Simulation summary

| crystal | system | functional | newly formed Co–Cl bond distance in product 1 [angstrom] | Mayer bond order of the new Co-Cl bond in the first product | charge on Co in the first product from Hirshfeld population analysis [e] | length of the newly formed Si–O bond in the second product [angstrom] | Mayer bond order (MBO) of the newly formed Si–O bond in the second product | Si Hirshfeld charge (product 2) [e] |
|---|---|---|---|---|---|---|---|---|
| gas-phase reaction Co(acac)2 + SiCl4 → Co(acac)Cl + SiCl3OC(CH3)(CHC(CH3)(O)) | acac: acetylacetonate | ωB97X-D3(BJ) | 2.14 | 1.01 | 0.42 | 1.72 | 1.65 | 0.38 |